compound & space group & case & method & remark & result \\
\hline
Ta$_{3}$RhFe$_{2}$Al$_{3}$ & P$\bar{6}$2m & - & r²SCAN & - & V/N 14.6 Å³ per atom \\
Ta11Mo & Immm & - & PET-MAD-S 1.6 (machine-learned potential) & - & V/N 17.9 Å³ per atom \\
ZrMo$_{2}$O$_{8}$ & P$\bar{3}$m1 & +1% uniaxial strain along [11-20] & rev-vdW-DF2 & doubtful: the cells may differ in a second way, such as a distortion that only some of them made, so their differences needn't come from the stated change & directionally averaged hole effective mass (harmonic mean) 3.073 mₑ; longitudinal stress in uniaxial tension (+) or compression (−) -0.425 GPa \\
WNi$_{7}$ & P$\bar{6}$m2 & +1.5% uniaxial strain along [1-100] & r²SCAN & - & V/N 11.1 Å³ per atom \\